Task: estimate the r2SCAN on r2SCAN+rVV10 geometries result for a free-standing α-PbO2-type (Pbcn) GeO2(110) slab with 4 cation layers (indexed on a 4.3 × 5.3 × 4.8 Å cell, bare) (remark: not checked against measurements).
Answer: surface energy γ (mean of both faces) 1.44 J/m^2, relative energy with respect to the bulk rutile phase (P42/mnm) 476.3 meV per cation, ΔE_bulk of the parent crystal vs. rutile (P42/mnm) 108.8 meV per cation and magnitude of the vacuum-level offset between the two faces 0.01 eV

Q: What does r2SCAN+rVV10 give for an unsupported monoclinic θ-Al2O3(001) film (C2/m, 6 cation layers) (indexed on a 11.8 × 2.9 × 5.6 Å cell, 2×1 cell, with 3 HF taken up on each face per 34 Å² cell) (remark: not checked against measurements)?
A: The surface energy γ (mean of both faces, relative to the crystal and free HF at 0 K) is -1.02 J/m^2, the formation energy from bulk corundum (α, R-3c) and free HF molecules at 0 K is -104.3 meV per cation, the energy of the crystal that it was cut from relative to the bulk α (corundum, R-3c) phase is 76.9 meV per cation and the E_ads per HF on the clean slab (negative if exothermic) is -2.664 eV.

Q: What does LDA on r2SCAN+rVV10 geometries give for a free-standing (001) slab of monoclinic (P21/c) Hf0.5Zr0.5O2 with 4 cation layers (Hf and Zr in alternate planes, with 2 × (O replaced by 2 F) on each face per 27 Å² cell) (remark: not checked against measurements)?
A: The surface energy γ (mean of both faces, relative to the crystal and free HF and H2O at 0 K) is -1.03 J/m^2, the formation energy relative to bulk monoclinic P21/c and gas-phase HF and H2O at 0 K is -427.6 meV per cation, the relative energy of the parent bulk polymorph, referenced to bulk monoclinic P21/c is 0.3 meV per cation, the E_sub per substitution of 2 F for one O on the pristine slab, using HF and producing H2O (negative when energetically favoured) is -2.422 eV and the magnitude of the vacuum-level offset between the two faces is 0.04 eV.

Q: What does HSE06 on r2SCAN+rVV10 geometries give for an unsupported (100) thin film of brookite-phase TiO2 with 6 cation layers (indexed on a 9.2 × 5.4 × 5.1 Å cell, with 1 H2O taken up on each face per 28 Å² cell) (remark: the same calculation in r2SCAN+rVV10 missed its lab check)?
A: The surface energy γ (mean of both faces, relative to the crystal and free H2O at 0 K) is 0.33 J/m^2 and the E_ads per H2O on the clean slab (negative if exothermic) is -1.134 eV.

Q: What does r2SCAN on r2SCAN+rVV10 geometries give for a free-standing (-101) slab of monoclinic (P21/c) HfO2 with 8 cation layers (with 1 NH3 taken up on each face per 35 Å² cell) (remark: not checked against measurements)?
A: The surface energy γ (mean of both faces, relative to the crystal and free NH3 at 0 K) is 1.03 J/m^2, the E − E_ref (ref.: bulk monoclinic P21/c with isolated NH3 at 0 K) is 279.5 meV per cation and the E_ads per NH3 on the clean slab (negative if exothermic) is -1.262 eV.

Q: What does optB88-vdW//rev-vdW-DF2 give for the (301) face of cubic cobalt monosilicide (P213, No. 198) (outer planes as cut: Co/Si/Si/Si2 at depths of 0.0/0.3/0.4/0.6 Å) (remark: not checked against measurements)?
A: The surface energy γ (at mid-range chemical potentials) is 2.30 J/m^2.

Q: What does optB88-vdW//rev-vdW-DF2 give for the (100) face of orthorhombic Rh2 Si1 (Pnma, No. 62) (outer planes as cut: Si/Si/Rh/Rh at depths of 0.0/0.3/0.7/1.4 Å, axes: 5.5 × 3.9 × 7.4 Å) (remark: not checked against measurements)?
A: The surface energy γ (at mid-range chemical potentials) is 2.05 J/m^2.

Q: What does one-shot HSE06 on r2SCAN+rVV10 orbitals and geometries give for a free-standing (100) film of 6 cation layers cut from non-polar orthorhombic (Pbcn) ZrO2 (indexed on a 5.0 × 5.6 × 5.2 Å cell, with 2 H2O taken up on each face per 29 Å² cell) (remark: the same calculation in r2SCAN+rVV10 missed its lab check; the Pbcn crystal isn't quite a minimum)?
A: The surface energy γ (mean of both faces, relative to the crystal and free H2O at 0 K) is 0.03 J/m^2 and the E_ads per H2O on the clean slab (negative if exothermic) is -1.848 eV.

Q: What does rev-vdW-DF2 give for the (11-21) face of trigonal Al3 Ni2 (P-3m1, No. 164) (outer planes as cut: Ni/Al/Ni/Al at depths of 0.0/0.3/0.5/0.9 Å, axes: 4.0 × 4.0 × 4.9 Å) (remark: not checked against measurements)?
A: The surface energy γ (at mid-range chemical potentials) is 2.50 J/m^2, the surface energy γ (Al-poor limit) is 2.41 J/m^2 and the surface energy γ (Al-rich limit) is 2.60 J/m^2.

Q: What does r2SCAN+rVV10 give for an isolated MgO(210) slab of 5 cation planes built from the B1 (Fm-3m) phase (bare) (remark: not checked against measurements)?
A: The surface energy γ (mean of both faces) is 2.15 J/m^2, the energy relative to the bulk rock salt (Fm-3m) phase is 1049.5 meV per cation and the magnitude of the vacuum-level offset between the two faces is 0.00 eV.

Task: estimate the RPBE//rev-vdW-DF2 result for the (210) surface of Al3Sc (Pm-3m) (outer planes as cut: AlSc/Al2/AlSc/Al2 at depths of 0.0/0.9/1.8/2.7 Å) (remark: not checked against measurements).
Answer: surface energy γ (at mid-range chemical potentials) 1.52 J/m^2

Task: estimate the PBEsol on r2SCAN+rVV10 geometries result for C2/m β-Ga2O3 as a free-standing (001) film of 6 cation layers (indexed on a 12.2 × 3.0 × 5.8 Å cell, at +2% biaxial strain, bare) (remark: not checked against measurements).
Answer: surface energy γ (mean of both faces, relative to the equally strained crystal) 1.32 J/m^2, energy relative to the bulk β (C2/m) phase without strain 282.0 meV per cation, energy of the equally strained crystal that it was cut from relative to the bulk β (C2/m) phase without strain 16.3 meV per cation and magnitude of the vacuum-level offset between the two faces 0.01 eV

Task: estimate the RPBE on rescaled PBEsol geometries result for the (113) face of nickel disilicide (fluorite structure, unreconstructed, terrace ending in a whole Si-Ni-Si layer, vicinal to (111), lowest-energy edge termination in PBEsol at midway chemical potentials, whose least coordinated atom is Si with 5 neighbours, stoichiometric) (remark: not checked against measurements).
Answer: surface energy γ 1.10 J/m^2

Q: What does r2SCAN on r2SCAN+rVV10 geometries give for a free-standing (110) film of 10 cation layers cut from zinc blende (F-43m) AlN (indexed on a 4.4 × 4.4 × 4.4 Å cell, bare) (remark: not checked against measurements)?
A: The surface energy γ (mean of both faces) is 2.55 J/m^2, the energy relative to bulk wurtzite (P63mc) is 476.1 meV per cation, the energy of the crystal that it was cut from relative to the bulk wurtzite (P63mc) phase is 48.1 meV per cation and the magnitude of the vacuum-level offset between the two faces is 0.00 eV.

Task: estimate the RPBE//rev-vdW-DF2 result for the (012) face of orthorhombic dinickel silicide (Pnma, No. 62) (outer planes as cut: Ni/Ni/Ni/Ni at depths of 0.0/0.1/0.5/0.6 Å, axes: 5.0 × 3.7 × 7.0 Å) (remark: not checked against measurements).
Answer: surface energy γ (at mid-range chemical potentials) 2.00 J/m^2

Q: What does optB88-vdW//rev-vdW-DF2 give for the (110) face of orthorhombic zirconium disilicide (Cmcm, No. 63) (outer planes as cut: Zr/Zr/Si/Si at depths of 0.0/0.8/1.3/2.0 Å, axes: 3.7 × 14.8 × 3.7 Å) (remark: not checked against measurements)?
A: The surface energy γ (at mid-range chemical potentials) is 2.72 J/m^2.

Task: estimate the r2SCAN+rVV10 on rescaled PBEsol geometries result for the (5 3 -1) face of cubic copper (Fm-3m, No. 225) (unreconstructed, vicinal to (110)) (remark: not checked against measurements).
Answer: surface energy γ 2.16 J/m^2

Q: What does RPBE on rescaled PBEsol geometries give for the (9 9 -2) face of cubic molybdenum (Im-3m, No. 229) (unreconstructed, vicinal to (110)) (remark: not checked against measurements)?
A: The surface energy γ is 2.78 J/m^2.

Q: What does RPBE//rev-vdW-DF2 give for the (110) face of tetragonal copper dialuminide (I4/mcm, No. 140) (outer planes as cut: Al/Al2/Al/Cu2 at depths of 0.0/1.4/2.7/3.5 Å, axes: 6.0 × 6.0 × 4.9 Å) (remark: not checked against measurements)?
A: The surface energy γ (at mid-range chemical potentials) is 1.17 J/m^2.

Q: What does optB88-vdW//rev-vdW-DF2 give for the (111) face of orthorhombic titanium monosilicide (Pnma, No. 62) (outer planes as cut: Ti/Si/Ti/Si at depths of 0.0/0.3/0.4/1.0 Å, axes: 6.5 × 3.6 × 5.0 Å) (remark: not checked against measurements)?
A: The surface energy γ is 2.39 J/m^2.

Task: estimate the rev-vdW-DF2 result for the (102) surface of RhSi (Pnma) (outer planes as cut: Si/Rh/Rh/Si at depths of 0.0/0.6/1.1/1.7 Å, axes: 5.6 × 3.1 × 6.4 Å) (remark: not checked against measurements).
Answer: surface energy γ 2.62 J/m^2

Task: estimate the r2SCAN+rVV10 on rescaled PBEsol geometries result for the (557) face of cubic aluminium (Fm-3m, No. 225) (unreconstructed, vicinal to (111)) (remark: not checked against measurements).
Answer: surface energy γ 1.19 J/m^2
In the lab, Al (Fm-3m) shows a mean surface energy of 1.12 J/m².

Task: estimate the RPBE//rev-vdW-DF2 result for the (001) face of orthorhombic iridium monosilicide (Pnma, No. 62) (outer planes as cut: Ir/Ir/Si/Si at depths of 0.0/0.6/1.4/2.3 Å, axes: 5.6 × 3.3 × 6.3 Å) (remark: not checked against measurements).
Answer: surface energy γ (at mid-range chemical potentials) 2.44 J/m^2

Task: estimate the r2SCAN+rVV10 result for a free-standing (01-11) film of 6 cation layers cut from hexagonal (P-3m1) La2O3 (indexed on a 3.9 × 3.9 × 6.1 Å cell, 2×1 cell, with 1 × (O replaced by 2 F) on each face per 55 Å² cell) (remark: not checked against measurements).
Answer: surface energy γ (mean of both faces, relative to the crystal and free HF and H2O at 0 K) -0.02 J/m^2, energy relative to the bulk hexagonal (P-3m1) phase and free HF and H2O at 0 K -5.3 meV per cation, E_sub per substitution of 2 F for one O on the pristine slab, using HF and producing H2O (negative when energetically favoured) -3.248 eV, magnitude of the vacuum-level offset between the two faces 0.00 eV and change in ionization potential relative to the bare film (from the bulk VBM, averaged over both surfaces) 0.68 eV

Task: estimate the optB88-vdW//rev-vdW-DF2 result for the (10-10) face of hexagonal niobium disilicide (P6422, No. 181) (outer planes as cut: Nb2/Si/Si2/Nb at depths of 0.0/0.8/1.4/2.1 Å) (remark: not checked against measurements).
Answer: surface energy γ (at mid-range chemical potentials) 3.00 J/m^2

Q: What does optB88-vdW//rev-vdW-DF2 give for the (101) face of tetragonal diplatinum silicide (I4/mmm, No. 139) (outer planes as cut: Si/Pt/Pt/Si at depths of 0.0/0.8/2.5/3.3 Å, axes: 4.0 × 4.0 × 6.0 Å) (remark: not checked against measurements)?
A: The surface energy γ (at mid-range chemical potentials) is 1.73 J/m^2.

Task: estimate the r2SCAN on r2SCAN+rVV10 geometries result for an unsupported w-GaN(11-20) film (P6_3mc, 7 cation layers) (bare) (remark: not checked against measurements).
Answer: surface energy γ (mean of both faces) 1.97 J/m^2, energy relative to bulk wurtzite (P63mc) 501.3 meV per cation and magnitude of the vacuum-level offset between the two faces 0.00 eV

Task: estimate the r2SCAN+rVV10 on rescaled PBEsol geometries result for the (401) surface of NiAl (Pm-3m) (unreconstructed, vicinal to Al-ended (100), lowest-energy edge termination in PBEsol at midway chemical potentials, whose least coordinated atom is Al with 8 neighbours, with 0.5 fewer Al atoms per period than the crystal and its terraces would have) (remark: not checked against measurements).
Answer: surface energy γ (chemical potentials midway between the pure elements' limits) 2.32 J/m^2

Q: What does RPBE//rev-vdW-DF2 give for the (11-21) face of hexagonal tantalum disilicide (P6422, No. 181) (outer planes as cut: TaSi2/Si/TaSi/Si at depths of 0.0/0.3/0.4/1.8 Å) (remark: not checked against measurements)?
A: The surface energy γ is 2.38 J/m^2.

Task: estimate the r2SCAN+rVV10 on rescaled PBEsol geometries result for the (2 1 -1) face of moly disilicide (C11b structure, unreconstructed, vicinal to (110), lowest-energy edge termination in PBEsol at midway chemical potentials, whose least coordinated atom is Si with 5 neighbours, stoichiometric) (remark: not checked against measurements).
Answer: surface energy γ 2.69 J/m^2

Q: What does r2SCAN+rVV10 on rescaled PBEsol geometries give for the (5 4 -1) surface of RuAl (Pm-3m) (unreconstructed, vicinal to (110)) (remark: not checked against measurements; run without spin, though a magnetic state lies lower)?
A: The surface energy γ is 2.90 J/m^2.